| compound | symmetry | theory | remark | result |
|---|---|---|---|---|
| Co4 Ru1 Zr5 | P4/mmm | PBEsol | - | Debye temperature from elastic wave velocities 321.6 K; spin polarization near the Fermi level 9.10 % |
| Ca2 Cu1 Ge2 | C2/m | r2SCAN | - | Debye temperature from elastic wave velocities 371.9 K |
| Sr4Mn3ReSi4 | I-42m | PET-OMat-S (machine-learned potential) | - | Debye temperature from elastic wave velocities 289.5 K |
| Al2 Ga2 N3 P1 | R3m | PBEsol | - | Debye temperature from elastic wave velocities 549.5 K |
| Ge1 Si1 Sn2 | Ama2 | PET-OMat-S (machine-learned potential) | - | Debye temperature from elastic wave velocities 249.9 K |
| Ge1 La1 Se1 Y1 | R3m | PBEsol | - | Debye temperature from elastic wave velocities 273.7 K |
| MnCoSi2 | C2/m | PBEsol | - | Debye temperature from elastic wave velocities 641.3 K |
| Mn8Os2SiGe | C2/m | SevenNet-0 (machine-learned potential) | - | Debye temperature from elastic wave velocities 347.8 K |
| Cd1 S1 Se1 Te1 Zn2 | I2_12_12_1 | Stillinger-Weber (force field) | - | Debye temperature from elastic wave velocities 221.5 K |
| Pd1 Sc2 Zr1 | P4/mmm | PBEsol | - | Debye temperature from elastic wave velocities 327.9 K |
| MoIr2Rh4Ga | P4/mmm | PET-MAD-S 1.6 (machine-learned potential) | - | Debye temperature from elastic wave velocities 411.6 K |
| Al4 As3 In1 Sb2 | Cm | PET-OMat-S+D3(BJ) (machine-learned potential) | - | Debye temperature from elastic wave velocities 297.7 K |
| Li4 O4 Sn1 | Cmcm | MACE-MPA-0 (machine-learned potential) | - | Debye temperature from elastic wave velocities 512.5 K |
| TiIrCoSi | F-43m | PBEsol | not the ground state | Debye temperature from elastic wave velocities 379.9 K |
| Mo1 Ti3 Zn2 | Cmmm | r2SCAN | - | Debye temperature from elastic wave velocities 366.4 K |
| Ge1 Ir6 Zn5 | Cmmm | PBEsol | - | Debye temperature from elastic wave velocities 348.3 K |